Crystal & Space group & Functional & Result \\
\hline
orthorhombic AgCsBr2 & Cmcm & r2SCAN+rVV10 & net spin moment 0.0 μB per atom \\
B4As3P & P-43m & the study of doping limits (r2SCAN, against HSE06's band edges) & E_CBM − E_pin for n-type doping -0.27 eV; p-type pinning level E_pin − E_VBM -0.98 eV \\